beta-trisilicon tetranitride, phosphorus–germanium complex (PSi–GeSi), M$_{tot}$ = 1 μ_B at q = 0, M$_{tot}$ = 0 μ_B at q = -1, metastable state at q = 0 | HISS (remark: one charge is never the lowest (negative U); it has rearranged away from the named sites) | configuration coordinate displacement ΔQ for the 0/-1 transition: 8.52 amu^½ Å | ΔR$_{max}$ between charge states 0 and -1: 1.40 Å
amorphous In-Ga-O with In:Ga = 1:2, In atom (bonded to 6 O; 3.23 Å from the defect) at interstitial H (charge -1; as a hydroxyl; nearest metals Ga at 2.4 Å, Ga at 2.5 Å, Ga at 2.7 Å, Ga at 2.8 Å and In at 3.2 Å) | LAK on r²SCAN geometries (remark: such values missed their lab check, which had only other elements; a learned potential made the glass; it may ionize in a larger cell; metals trap two of the electrons, and in HSE06 such forms are almost never as stable as charge +1) | QCC C_Q for In-115: 144 MHz
vitreous GeSe$_2$, one Kr atom, at the migration bottleneck of one glass model, centred 2.23 Å from the nearest atom before gas insertion, tightest contact 3.14 Å from guest Kr to host Se | r²SCAN+rVV10 (remark: not checked against measurements; a learned potential made the glass; counted from a lower form of the glass) | diffusion barrier (highest point on the lowest-barrier path through the glass, relative to the lowest-energy site): 1.31 eV
cubic platinum dialuminide (PtAl$_2$) (space group Fm$\bar{3}$m, No. 225), fluorite structure, uniaxial compression along [111], other stress components relaxed | DFT-r2SCAN (remark: past the first instability in r2SCAN) | lowest phonon frequency at 8% compressive strain (small-supercell wavevectors, translational modes excluded, negative if imaginary): -0.79 THz | lowest phonon frequency at 14% compressive strain (small-supercell wavevectors, translational modes excluded, negative if imaginary): -2.37 THz | lowest phonon frequency at 22% compressive strain (small-supercell wavevectors, translational modes excluded, negative if imaginary): -4.01 THz
vitreous La$_2$O$_3$, reaction La-O + H2 → La-H + H-O of one molecule with one La-O bond, attack at the La of one LaO7 unit, 2.41 Å bond taken as typical, leaving O shared by 3 La at 104° and 122° to this bond | transition-state theory on r²SCAN+rVV10 (remark: not checked against measurements; a learned potential made the glass; other bonds change too; the search is unsure in glasses with a metal; the attacked bond doesn't fully break; the product is barely a minimum; no tunnelling or back reaction) | log10 of the first-order rate constant in s⁻¹ at 400 °C for a molecule adjacent to the bond: 10.1 | log10 of the first-order rate constant in s⁻¹ at 900 °C for a molecule adjacent to the bond: 11.2
nitrided GeO2 on Ge(001), O atom (bonded to 1 P at 1.64 Å and 1 Ge at 1.75 Å with an angle of 120°; bonded to the added P; 5.2 Å into the amorphous GeO2 from the interface) at a Ge dangling bond (backed by three O) with P in place of the Ge (charge 0; 5.1 Å into the amorphous GeO2 from the interface) in a stack | DFT-HSE06 (remark: one small model of the interface) | IAO atomic charge of oxygen in the electronic ground state: -0.85 e
Al(CH$_2$CHCH$_2$)(CH$_3$)* dissociation to Al(CH$_2$CHCH$_2$)* + CH$_3$* on Ni$_2$Al$_3$(10$\bar{1}$1)-Al | r²SCAN+rVV10//rev-vdW-DF2 (remark: this method puts whole depositions too far uphill) | ΔE$_{rxn}$ (species adsorbed separately): -0.11 eV
amorphous oxide with a metal composition of In:Ga:Zn = 1:3:6, Ga atom (bonded to 4 O at 1.81 to 1.94 Å), pristine, quenched model 6 | r²SCAN with semicore states (remark: such values missed their lab check; a learned potential made the glass) | ⁷¹Ga quadrupolar coupling constant C_Q: 20.2 MHz